antipolar orthorhombic (Pbca) HfO2 with Se on 1.56% of the anion sites, Hf32O63Se cell at its equilibrium lattice parameters / DFT (LDA) (remark: not checked against measurements) / shortest pseudocubic lattice parameter: 4.973 angstrom / intermediate pseudocubic lattice parameter: 5.014 angstrom / longest pseudocubic axis: 5.199 angstrom
extra O atom at an interstitial site near the amorphous HfO2/amorphous In2O3 interface, 0.3 Å from interface 2 in a-HfO2, coordinated by 1 Hf and 2 O in the +2 charge state and by 3 Hf in the -2 charge state / DFT-r2SCAN (remark: one site in one model; a metastable level in HSE06; the glass itself may hold the carrier; includes a wider rearrangement of the stack; not converged with the cell's size; its depth differs with its charge; the same calculation in HSE06 missed its lab check) / -1/-2 CTL referenced to the VBM of amorphous In2O3: 0.91 eV
initially bare a-HfO2 with 15.1 HF adsorbed per nm², removal of one surface atom as H2O(g), lateral cell area of 1.20 nm² / RPBE//r2SCAN+rVV10 (remark: not checked against measurements; a rebuilt layer, which a real surface needn't reach; an upper bound; one patch of a glass that a learned potential made) / ΔE_removal at the most favorable site found, with any ligands drawn from the surface: 0.51 eV
h-BN (space group P63/mmc), N on B's site next to a vacancy of B, at the measured lattice, charge 0, Cs symmetry / DFT-HSE06 / shortest N–N bond length at the defect: 1.229 angstrom
reaction Ru(cymene)(tmm)* → Ru(cyclo[C(CH(CH3)2)CHCHC(CH2)CHCH])(tmm)* + H* on Ru(0001) precovered with 1.9 tmm per nm², 1.59 nm² cell, cymene: p-cymene, tmm: trimethylenemethane / rev-vdW-DF2 (remark: this method missed its lab check on clean surfaces' barriers; the barrier may be too high, as the path starts above the reactants' lowest state) / barrier height from the adsorbed reactant to the transition state: 0.69 eV
amorphous InGaZnO4 with 6.9 OH/nm², loss peak (mostly the O-H stretch of hydrogen-bonded OH bonded to Ga and In) in the infrared difference spectrum (after less before, reacting groups only, field normal to the surface, 20 cm-1 line width) of the step O-AlCl2* + H2O → O-AlCl(OH)* + HCl (earlier: AlCl3 monomer binds at O-H and loses Cl as HCl), lateral cell size 1.2 nm² / r2SCAN+rVV10 (remark: such values missed their lab check in r2SCAN+rVV10; one small patch, and a learned potential made the glass; noisy force constants; the product may have lower forms) / harmonic vibrational frequency: 3340 cm^-1
wurtzite-structure Zn0.67Mg0.33O with 8.33% cation-site occupancy by scandium and 4.17% charge-compensating metal-site vacancies, zero stress, one Zn26Mg16Sc4O48 special quasirandom structure (SQS), single-domain / DFT (LDA) (remark: not checked against measurements) / stiffness coefficient C11: 193 GPa / stiffness coefficient C12: 120 GPa / stiffness coefficient C13: 108 GPa / stiffness coefficient C33: 108 GPa / stiffness coefficient C44: 40 GPa
beta-trisilicon tetranitride, iridium at an interstitial site (Ir_i), charge +1, spin 1, about S6 symmetry, nucleus: N with 3 Si at 1.73 to 1.74 Å, 3.29 Å from the atom with the most spin, mean of 6 alike / DD-PBE0 on HSE06 geometries / isotropic ¹⁴N hfcc: -0.40 MHz / dipolar hyperfine coupling T of ¹⁴N (A∥ = A_iso + 2T): 0.10 MHz / CQ(¹⁴N): -2.41 MHz / N↑ − N↓ in the atom's Voronoi cell: -0.003 electrons
gaseous Bi2(Et)4, from the crystal with space group P21/c, 2 formula units per primitive cell / rev-vdW-DF2 / total dipole moment: 0.12 D / lowest harmonic vibrational frequency: 18 cm^-1 / mean Bi-Bi bond length: 3.022 Å / mean Bi-C bond length: 2.311 angstrom
orthorhombic disilicon dinitride oxide (Si2N2O) (space group Cmc21), vanadium replacing silicon, charge -2, spin 3/2, about C1 symmetry, nucleus: Si with 1 O at 1.64 Å and 3 N at 1.65 to 1.75 Å, 3.06 Å from the atom with the most spin / r2SCAN on HSE06 geometries / N↑ − N↓ in the atom's Voronoi cell: 0.009 electrons
CH3CH2I adsorbed on the Rh(111) surface with 1.9 preadsorbed EtCp ligands per nm², simulation cell of 1.57 nm² in the surface plane / optB88-vdW//rev-vdW-DF2 (remark: the same calculation in rev-vdW-DF2 missed its lab check on clean surfaces; the clean surface's cell may differ in width) / ΔE_ads relative to the clean surface (positive = weaker adsorption): 0.15 eV
low-cristobalite SiO2(101) (single-silanol coverage: 4.9 nm⁻²), band of the C-H stretch of CH bonded to two C and Ru (mixed with the antisymmetric C-H stretch of CH3 bonded to C; one mode per cell) at the reacting site after the step O-H* + Ru(EtCp)(dmpd) → O-Ru(dmpd)* + EtCpH (dmpd = 2,4-dimethylpentadienyl), lateral cell size 1.6 nm² / r2SCAN+rVV10 (remark: such values missed their lab check in r2SCAN+rVV10; the product may have lower forms) / harmonic vibrational frequency: 3114 cm^-1 / 0→1 transition wavenumber (Morse oscillator estimate): 2985 cm^-1 / harmonic vibrational frequency upon H-to-D isotopic substitution: 2306 cm^-1